{"formula": "clean W(110) surface", "case": "surface W atom (bonded to 10 W, and to 2 C of the adsorbate; level with the adsorbate-free surface's top heavy atom) beside intact adsorbed (2,4-dimethylpentadienyl)(ethylcyclopentadienyl)ruthenium, coverage = 0.88/nm2", "xc": "RPBE ΔSCF on r2SCAN+rVV10 geometries", "remark": "its lab check passed, but had no case like this; partly dissociated, with a bond stretched by over 18%", "binding energy of the W 4f7/2 photoemission line (zero at the Fermi level, calibrated using one measured line) [eV]": 31.08, "ΔBE(W 4f7/2) vs. the substrate peak [eV]": -0.32}